Computed values

| Compound | Symmetry | Method | Result |
|---|---|---|---|
| HfSi$_{2}$O$_{6}$ | C2/c | a learned potential, Reuss's bound at 300 K, on a structure that the potential relaxed and DFT didn't | Reuss bulk modulus at 300 K by a learned potential 106.9 GPa |
| NiPd(01$\bar{1}$2) | R$\bar{3}$m | DFT (r2SCAN) | work function 4.85 eV |